isolated slab with 6 metal-atom layers built from bulk ferroelectric Pca21 HfO2 in the (100) orientation, polar axis c, 1×2 cell, bare, doped with 1 Al for Hf and 1 interstitial H per 51 Å² cell, dopants in the second cation layer | r2SCAN on r2SCAN+rVV10 geometries (remark: the same calculation in r2SCAN+rVV10 missed its lab check; includes a lasting rearrangement of the host; the doped film is only metastable with the dopants in the middle) | segregation energy from the film's middle (negative if favorable): -0.823 eV per Al
a free-standing (100) film of 6 cation layers cut from polar orthorhombic (Pca21) ZrO2, polar axis c, 1×2 cell, bare, doped with 2 Al for Zr and 1 O vacancy per 51 Å² cell, dopants in the outermost cation layer | r2SCAN on r2SCAN+rVV10 geometries (remark: the same calculation in r2SCAN+rVV10 missed its lab check; includes the doped film's leaving its phase with the dopants in the middle) | segregation energy from the film's middle (negative if favorable): -0.558 eV per Al